First-principles data

1. SiH₃Cl adsorbed on the mixed nickel/silicon-terminated (111) face of NiSi already carrying 7.8 nickel adatoms per square nanometer, slab cell with a surface area of 1.16 nm²: rev-vdW-DF2 (remark: an adsorbed state may be short-lived; it may split as it lands) shortest Si–Ni bond length between adsorbate and surface 2.18 Å, shortest H–Ni bond length between adsorbate and surface 1.57 Å, shortest Cl–Ni bond length between adsorbate and surface 2.45 Å, longest Si-H bond length in the adsorbate 1.78 Å, d(Si–Cl) in the adsorbate 2.19 Å
2. adsorbed SiH₃N(CH₃)₂ on the Ni-terminated δ-phase Ni₂Si(100) slab (lattice parameters b < a < c) with a preadsorbed Cl coverage of 5.7 nm⁻², slab cell with a surface area of 1.05 nm²: rev-vdW-DF2 (remark: the layer rearranges into a higher form than its reference, and a lower one may exist; it may split as it lands) shortest Si–Ni bond length between adsorbate and surface 2.27 Å, shortest H–Ni bond length between adsorbate and surface 1.54 Å, longest C-N bond length in the adsorbate 1.46 Å, d(N–Si) in the adsorbate 1.71 Å, longest Si-H bond length in the adsorbate 1.87 Å